LAK on r2SCAN geometries predicts that an O atom (bonded to 1 In and 2 Zn; to 1 In and 3 Zn without the defect; 3.26 Å from the defect) at interstitial H (charge +1; as a hydroxyl; nearest metals In at 2.4 Å, In at 2.7 Å, Zn at 2.8 Å, Ga at 2.8 Å and In at 2.9 Å) in InGaZnO4 in the amorphous phase (remark: such values missed their lab check; a learned potential made the glass) has a quadrupole coupling C_Q of ¹⁷O of 4.30 MHz.
ωB97M-V//ωB97X-D3(BJ) gives Mn(CO)3⁺ formation from gas-phase MnI(CO)3 (e⁻ + MnI(CO)3 → Mn(CO)3⁺ + I + 2e⁻) (remark: not checked against measurements; far from the other functionals; a ground state's spin is unsure) a thermochemical threshold energy at 0 K of 9.09 eV.
r2SCAN with HSE06 band edges predicts that substitutional P on the N site in c-BN has a highest stable charge of 1 e and a lowest stable charge of 0.00 e.
r2SCAN-D4//ωB97X-D3(BJ) gives the gas-phase DEA reaction IrH(PF3)3 + e⁻ → Ir(PF3)3⁻ + H (remark: not checked against measurements) a thermochemical threshold energy at 0 K of 0.17 eV.
r2SCAN+rVV10 predicts that a surface Rh atom (bonded to 9 Rh, and to Si of the adsorbate; 0.1 Å above the adsorbate-free surface's top heavy atom) beside reacted SiCl4 (split into Cl3Si (on Rh) and Cl (on Rh)) on clean Rh(111) (coverage 1.01 per nm²) (remark: other products may be lower) has a shortest bond length Rh-Rh of 2.64 Å, a longest bond length Rh-Rh of 2.74 Å and a bond length Rh-Si (to the adsorbate) of 2.21 Å.
LAK predicts that ScPtIn (space group P-62m) (r2SCAN structure) has a ballistic conductance per area (across the (0001) plane) of 0.619 ×10¹⁵ S/m², a ballistic conductance per area (across the (10-10) plane) of 0.379 ×10¹⁵ S/m², a ballistic conductance per area (across the (11-20) plane) of 0.375 ×10¹⁵ S/m² and a ballistic conductance per area (across the (10-11) plane) of 0.615 ×10¹⁵ S/m².
r2SCAN meta-GGA predicts that diffusion of the Ni self-interstitial along the Σ11 (113)[1-10] symmetric tilt grain boundary in fluorite NiSi2 (remark: not checked against measurements; the defect's lowest form includes an antisite, and might come apart; a path might leave an antisite behind) has a migration barrier (along [33-2]) of 1.55 eV, a migration barrier in the easiest direction minus the bulk's of -1.03 eV and a migration barrier in the easiest direction minus the bulk's, plus the segregation energy of -2.68 eV.
HSE06 on r2SCAN geometries gives an O atom (neighbours Zn at 1.97 Å (which has 4 O), In at 2.20 Å (5 O), In at 2.27 Å (7 O), In at 2.37 Å (6 O); 2.76 Å from the defect) at an O vacancy (charge +2; the missing O was bonded to 3 In; nearest metals In at 2.1 Å, In at 2.6 Å, In at 3.4 Å, In at 3.5 Å and In at 3.5 Å) in amorphous In-Zn oxide (In:Zn = 2:1) (remark: such values missed their lab check; a learned potential made the glass) a quadrupole coupling C_Q of ¹⁷O of -3.00 MHz and a field-gradient asymmetry η of 0.38.